{"compound": "GaAlN2", "space_group": "R-3m", "system": "+1.6% uniaxial strain along [11-20]", "method": "DFT (r2SCAN)", "theoretical direct gap E_g,dir [eV]": 3.318}
{"compound": "K3HCl2", "space_group": "P-3m1", "system": "-1.5% [11-20] uniaxial strain", "method": "M05", "theoretical VBM–CBM gap [eV]": 5.61}
{"compound": "ordered AgIn0.5Ga0.5Te2", "space_group": "I-4", "system": "P = 4 GPa", "method": "DFT (r2SCAN)", "remark": "without LO-TO splitting", "top zone-centre optical mode [1/cm]": 218}
{"compound": "Cs2TaSBr5", "space_group": "I4mm", "method": "TASK", "remark": "doubtful", "m_h* (harmonic average over directions) [m_e]": 1.785}
{"compound": "NbOsSb", "space_group": "F-43m", "method": "DFT-PBEsol", "remark": "doubtful: the gap is so narrow that the bands may be inverted", "electron band mass [m_e]": 0.29}
{"compound": "YTlTeS", "space_group": "C2/m", "method": "DFT (LDA)", "m_h* (harmonic average over directions) [m_e]": 0.406}
{"compound": "CsKPt3Se4", "space_group": "Fmm2", "method": "WC", "m_h* (harmonic average over directions) [m_e]": 0.759}
{"compound": "ordered Sc2S2Te0.5Se0.5", "space_group": "C2/m", "method": "DFT-PBEsol", "remark": "doubtful", "orientationally averaged electronic relative permittivity ε_r,∞": 10.05, "zero-frequency electronic refractive index (directional average)": 3.171}
{"compound": "ordered TiTa0.5Nb0.5C2", "space_group": "Pmm2", "method": "hybrid DFT (HSE06)", "theoretical VBM–CBM gap [eV]": 0.00}
{"compound": "ordered Na2AgBr1.5Cl1.5", "space_group": "Amm2", "method": "PET-OMat-S+D3(BJ) (machine-learned potential)", "enthalpy of formation [eV per atom]": -1.47}
{"compound": "Mg2AuZn3", "space_group": "R-3m", "method": "SCAN+rVV10", "average DOS within approximately ±0.2 eV of the Fermi level [states/eV per atom]": 0.232}
{"compound": "AgCu2Sn2", "space_group": "P-6m2", "method": "DFT-PBEsol", "cell volume per atom [A^3/atom]": 19.0}
{"compound": "Sr3Ga3Ge2SbO14", "space_group": "P321", "system": "(0001) in-plane biaxial strain of +3%, no out-of-plane cell relaxation", "method": "r2SCAN+D3(BJ)", "energy difference ΔE with respect to the unstrained lattice [meV/atom]": 16.46, "mean biaxial stress (tension positive) [GPa]": 6.146}
{"compound": "LiIBr2", "space_group": "P63/mmc", "method": "DFT-PBEsol", "remark": "without LO-TO splitting", "top zone-centre optical mode [1/cm]": 257}
{"compound": "Na3HgF6", "space_group": "R3", "system": "P = 4 GPa", "method": "DFT (r2SCAN)", "cell parameter a [Å]": 5.652, "lattice parameter c [Å]": 14.31, "density [g/cm³]": 4.825, "mean nearest-neighbour distance [Å]": 2.169, "shortest center-to-vertex distance in the F coordination polyhedron [Å]": 2.153, "first-shell F bond distance (max.) [Å]": 2.316}
{"compound": "ZrS2", "space_group": "P63mc", "method": "DD-r2SCANH", "theoretical direct gap E_g,dir [eV]": 2.627}
{"compound": "Cu2HgGeSe2Te2", "space_group": "Fmm2", "system": "(010) in-plane biaxial strain of -1.6%", "method": "DFT (LDA)", "theoretical VBM–CBM gap [eV]": 0.00}
{"compound": "B8 AlAs", "system": "-1% [0001] uniaxial strain", "method": "BEEF-vdW", "average DOS within approximately ±0.2 eV of the Fermi level [states/eV per atom]": 0.181, "mean magnitude of the group velocity on the Fermi surface [10⁵ m/s]": 7.065, "energy difference ΔE with respect to the unstrained lattice [meV/atom]": 0.531, "σ_uniaxial (tensile > 0) [GPa]": -1.243}
{"compound": "In2TeS4", "space_group": "C2/m", "method": "rVV10", "theoretical direct gap E_g,dir [eV]": 1.005}
{"compound": "Ti3Rh", "space_group": "Fm-3m", "method": "DFT (r2SCAN)", "remark": "not the ground state; doubtful: the cells may be in different spin or electronic states, so their differences needn't come from the stated change", "magnetic moment per atom [μB per atom]": 0.72}
{"compound": "LaRuIn5", "space_group": "P4/mmm", "method": "DFT (r2SCAN)", "cell volume per atom [A^3/atom]": 24.2}
{"compound": "Ta2PtTi3", "space_group": "R-3m", "method": "DFT (r2SCAN)", "cell volume per atom [A^3/atom]": 16.8}
{"compound": "Fe5NiGa2", "space_group": "I4/mmm", "method": "DFT (r2SCAN)", "magnetic moment per atom [μB per atom]": 1.58}
{"compound": "Nb3Mn2Fe", "space_group": "P4/mmm", "method": "DFT-PBEsol", "K_0 [GPa]": 233}